When AgPd2PtS4 in P4_2/m, #84 is calculated with DFT-r2SCAN, the ρ is 7.26 g/cc, the signed distance to the hull of all other phases (positive above) is 36 meV/atom, the crystal binding energy relative to isolated atoms is 3.93 eV atom⁻¹ and the Fermi-level density of states is 0.28 per eV per atom. We ran G0W0 with spin-orbit coupling on Cd2MgSe3 in Cmc2_1, #36 and found that its calculated band gap is 2.56 eV. When the neutral v_Al defect in Al17N3O21 in P1, #1 is calculated with DFT-r2SCAN, the change in net spin moment caused by a single vacancy is 1 μ_B. We ran r2SCAN+rVV10 on ordered GaSb0.25P0.75 in Amm2, #38 and found that its incompressibility is 78 GPa. We ran DFT-HSE06 on Cs8Cu16Se32V7W in P1, #1 and found that its calculated band gap is 1.18 eV. Experimentally, BaMoO4 (I41/a) has an optical gap of 4.3 eV (scheelite, powder, solid-state synthesis at 900 C, crystallite size 154 nm, UV-Vis absorption). We ran G0W0@r2SCAN on scheelite-type BaMoO4 and found that its calculated G0W0 band gap is 6.58 eV. We ran DFT-r2SCAN on Al3In2SnSr5 in P-6m2, #187 and found that its ΔE_f is -0.50 eV atom⁻¹. We ran DFT-r2SCAN on the (211) face of SiTc2W in Fm-3m, #225 and found that its WF is 4.40 eV.